Task: estimate the r2SCAN+rVV10 result for (Be, Ge)-codoped w-GaN with Be on 12.5% and Ge on 12.5% of cation sites (relaxed lattice parameters and positions (zero stress), one Ga$_{36}$Be$_6$Ge$_6$N$_{48}$ SQS, no configurational averaging).
Answer: ρ 5.880 g cm⁻³, ω$_{eff}$,⊥ of the polar phonons (⊥ c) 558 cm⁻¹ and c-axis effective polar phonon wavenumber 532 cm⁻¹

Q: What does HSE06 give for Cd on Ga's site next to S on P's site in zinc-blende GaP (F-43m) (in its lowest form at each charge) (remark: not checked against measurements)?
A: The V$_{rel}$ (q = 0) is 9.3 Å3, the dE_f/dε for biaxial strain in the (001) plane, tension positive, q = 0 is -58 meV/%, the lowest slope of formation energy vs. tensile strain among defect orientations, uniaxial stress along [110], charge 0 is -31 meV/% and the highest slope of formation energy vs. tensile strain among defect orientations, uniaxial stress along [110], charge 0 is -26 meV/%.

Task: estimate the r2SCAN+rVV10 result for one Kr atom in amorphous-phase MgSiO$_3$ (at one cell's bottleneck, in a ring of 3 Mg, 6 Si and 9 O atoms, centred 1.11 Å from the nearest atom of the undisturbed glass, closest contact Kr to O 2.61 Å, at the transition state) (remark: a learned potential made the glass; bonds of the glass change; a lower path may be missing).
Answer: highest harmonic frequency of the guest (host atoms fixed) 180 cm⁻¹ and 2nd highest harmonic vibrational wavenumber of the guest in the rigid glass 140 cm⁻¹

Task: estimate the HSE06-D3(BJ)//r2SCAN+rVV10 result for the etch step (*Si)GeF3 + HF(g) → *SiH + GeF4(g) (HF breaking the last Ge-Si back bond; once the site has reacted with 2 F2) on Si$_{0.5}$Ge$_{0.5}$(100)(2×1) with two F per dimer (one on each atom) (at the Ge that starts bonded to F at 1.70, F at 1.76, F at 1.76, F at 2.27 and Si at 2.37 Å, whose 2.37 Å bond breaks, 1.22 nm² cell) (remark: its k-points omit Γ, so the gap may be too wide; one random arrangement of the alloy).
Answer: calculated thin-slab bandgap (before the etch step, surface states included) 2.08 eV, HOMO level of the slab before the etch step (E$_{vac}$ = 0) -7.63 eV, energy of the lowest unoccupied state of the initial slab, referenced to vacuum -5.55 eV and calculated thin-slab energy gap at the reaction saddle point, taking surface states into account 2.07 eV

Q: What does r2SCAN with semicore states give for an O atom (bonded to 2 Ga and 1 Zn at 1.86 to 2.09 Å) in amorphous Ga-Zn mixed oxide with a molar Ga-to-Zn ratio of 5:1 (defect-free quenched configuration #6) (remark: such values missed their lab check; a learned potential made the glass)?
A: The oxygen-17 quadrupolar coupling C_Q is 5.56 MHz.

Task: estimate the PBEsol on r2SCAN geometries result for a substitutional Al impurity at the B site in NbB$_2$ (P6/mmm) (remark: not checked against measurements).
Answer: heat of solution of aluminum (references: bulk Al and bulk B) 3.83 eV

Task: estimate the PBEsol on HSE06 geometries result for Cr on Hf's site in HfZrO4 (Pc) (polar orthorhombic phase, Hf and Zr in alternate (001) planes, charge -1, spin 3/2, about C1 symmetry, nucleus: Zr with 7 O at 2.04 to 2.27 Å, 3.36 Å from the atom with the most spin) (remark: hardly checked against measurements for such a metal; the isotropic part is numerically unsure by about 3 MHz; the isotropic part lacks core polarization).
Answer: isotropic ⁹¹Zr HFCC -3.34 MHz

Q: What does PW6B95-D3(BJ)//ωB97X-D3(BJ) give for the gas-phase formation of SiH(OCH$_3$)$_3$ and CH$_4$ from SiH(CH$_3$)(OCH$_3$)$_2$ and CH$_3$OH by protonolysis (remark: the same calculation in ωB97M-V missed its lab check on activation energies)?
A: The enthalpy of the singlet transition state relative to the separated reactants at 298 K is 148.0 kJ mol⁻¹.

Q: What does rev-vdW-DF2 give for the reaction Ir(EtCp)(chd)* → Ir(cyclo[CH2CHCHCHCHCH])(EtCp)* + H* on Ir(100) (chd: 1,3-cyclohexadiene) (remark: this method puts whole depositions too far uphill; an adsorbed state has a lower form, perhaps behind a barrier; an adsorbate's ring lies on the surface, and has nearly left its metal)?
A: The reaction energy E$_{rxn}$, non-interacting separate adsorbates is -3.96 eV.

Q: What does DD-r2SCAN give for a pair made of a substitutional F impurity at the N site and a substitutional Ge impurity at the Ga site in wurtzite GaN (total magnetic moment 1 μB for q = +2 and 0 μB for q = +1) (remark: one charge is never the lowest (negative U); the pair isn't bound at some charges)?
A: The E(+1/+2) - E$_{VBM}$ is 1.69 eV and the E$_{CBM}$ - E(+1/+2) is 2.00 eV.

Q: What does HSE06 give for a pair made of a substitutional Al impurity at the Ge site and a substitutional Si impurity at the Ge site in alpha-quartz GeO$_2$ (P3$_1$21) (charge 0, spin 1/2, about C1 symmetry, nucleus: Al with 4 O at 1.70 to 1.87 Å, part of the defect, 1.87 Å from the atom with the most spin) (remark: HSE06, which gave the structure, may spread the hole too far; the isotropic part lacks core polarization)?
A: The principal ²⁷Al hyperfine coupling of smallest magnitude is -21.7 MHz, the intermediate-magnitude principal value of the ²⁷Al hyperfine tensor is -24.3 MHz and the largest-magnitude principal component of A(²⁷Al) is -24.7 MHz.

Q: What does PBE0-D3(BJ)//ωB97X-D3(BJ) give for the gas-phase dissociative electron attachment e⁻ + Cr(CO)4(NMe3) → Cr(CO)3(NMe3)⁻ + CO (remark: not checked against measurements; the double hybrid and the other functionals disagree)?
A: The thermochemical threshold E$_{th}$(0 K) is 0.95 eV.

Task: estimate the r2SCAN+rVV10 result for a surface O atom (bonded to Zr, and to Zr of the adsorbate; 0.6 Å above the adsorbate-free surface's top heavy atom; one of 2 alike) beside the adsorbed product of the step O-H* + (O)2Zr(NMe2)2* → (O)3Zr(NMe2)* + HNMe2 (earlier: Zr(NMe2)4 binds at O-H and loses NMe2 as HNMe2, then the grafted group loses NMe2 as HNMe2 to another O-H) on hydroxylated monoclinic ZrO2(-111), with 4.5 bridging OH per nm² (coverage 0.75 per nm²) (remark: the product may have lower forms).
Answer: d(O–Zr) 2.03 Å and O–Zr(ads) bond length 1.90 Å

Q: What does r2SCAN molecular dynamics give for a recoiling O atom in HfO2 (monoclinic baddeleyite structure, axes a < b < c, β = 99°, bonded to 3 Hf, 192-atom cell at 0 K, kicked about 3° off [001], 69° from pointing at a bonded neighbour, on a line that passes 1.0 Å from the O atom 2.6 Å ahead, one trajectory after a recoil of 24.8 eV) (remark: may be off, as a trajectory didn't conserve energy well)?
A: The PKA kinetic energy at t = 311.49 fs is 0.01 eV, the PKA kinetic energy at t = 468.99 fs is 0.05 eV and the PKA kinetic energy at t = 701.48 fs is 0.01 eV.

Q: What does r2SCAN give for a Ga atom (bonded to 4 O; 3.92 Å from the defect) at an O vacancy with one H 2.9 Å away (charge -1; as H on metal; the missing O was bonded to 4 Ga; the metals nearest to the vacant site are Ga at 1.4 Å, Ga at 1.5 Å, Ga at 2.4 Å, Ga at 3.5 Å and Ga at 3.8 Å) in amorphous In-Ga mixed oxide with a molar In-to-Ga ratio of 1:5 (remark: such values missed their lab check; a learned potential made the glass; metals trap two of the electrons, and in HSE06 such forms are almost never as stable as charge +1)?
A: The ⁷¹Ga quadrupole coupling C_Q (eQV_zz/h) is 22.7 MHz and the quadrupolar asymmetry is 0.76.

Task: estimate the r2SCAN+rVV10 result for polar orthorhombic (Pca21) Hf$_{0.5}$Zr$_{0.5}$O$_2$ with Ba on 3.12% of the cation sites and W on 3.12% of the cation sites (stress-free, one Hf$_{15}$Zr$_{15}$BaWO$_{64}$ SQS, homogeneous ferroelectric reversal along the tetragonal-mediated path) (remark: not checked against measurements; the tetragonal structure is no minimum here, so the path may pass by others).
Answer: ferroelectric switching barrier 46.1 meV per formula unit, energy of the switched state referenced to the as-built state, dopants staying on the same sites -10.6 meV per formula unit and P$_s$ along c (ΔP/2) 52.3 μC/cm2